1. CsBr3 (space group #166), (11-20) surface, 16.0 Å film: LDA calculated smallest direct gap 1.801 eV
2. ordered AlP0.2As0.2Sb0.6 (space group #44): r²SCAN calculated smallest direct gap 1.290 eV
3. SnWMoS6 (space group Cm): HISS+SOC calculated smallest direct gap 1.193 eV, directional harmonic mean hole mass ⟨1/mh*⟩⁻¹ 1.186 m_e
4. Ca2AuO2Br (space group #166), (11-20) surface, 7.5 Å film: HSE06 calculated smallest direct gap 3.648 eV
5. CoAsO4 (space group #12), nanosheet, 2 layers: rVV10 calculated smallest direct gap 1.265 eV
6. GaAlBi2 (space group R3m), (11-20) surface, 11.2 Å film: LDA (remark: doubtful: the gap is so narrow that the bands may be crossed or inverted) calculated smallest direct gap 0.115 eV
7. Ca2Au2AsSb (space group P3m1), (11-20) surface, 6.8 Å film: r²SCAN calculated smallest direct gap 1.463 eV
8. CdClI (space group P21/m): HISS calculated smallest direct gap 3.995 eV
9. Cd2HgS2Te (space group #44), (100) surface, 12.9 Å film: PBEsol calculated smallest direct gap 1.043 eV
10. monoclinic AlNbO4 (space group #12), (110) surface, 7.2 Å film: HSE06 calculated smallest direct gap 5.424 eV
11. MgGaAs (space group #5), (100) surface, 11.1 Å film: HSE12s calculated smallest direct gap 0.465 eV
12. Ba2MgB2S6 (space group #12), (100) surface, 14.9 Å film: MGGAC calculated smallest direct gap 2.433 eV